Computed values

| compound | case | method | remark | result |
|---|---|---|---|---|
| polar o-phase (Pca21) HfO2 (111) film with 5 layers of metal ions and vacuum on both sides | polar c axis, F⁻ adsorption on the positive face and F-for-O substitution on the negative face, 2 of each per 45 Å² surface cell | one-shot HSE06 on r2SCAN+rVV10 orbitals and geometries | not checked against measurements | polymorph energy of the bulk from which the slab was cut, measured from the monoclinic (P21/c) bulk 71.9 meV per cation; ionisation potential shift relative to the clean slab (measured from the bulk valence band maximum, averaged over the two faces) -0.90 eV |
| a free-standing (001) film of 6 cation layers cut from polar orthorhombic (Pca21) ZrO2 | polar axis c, 1×2 cell, with 3 × (F⁻ added on the positive face and O replaced by F on the negative face) per 53 Å² cell | HSE06 on r2SCAN+rVV10 geometries | not checked against measurements | polymorph energy of the bulk from which the slab was cut, measured from the monoclinic (P21/c) bulk 62.7 meV per cation; vacuum level difference between the polar faces (positive minus negative) -0.27 eV |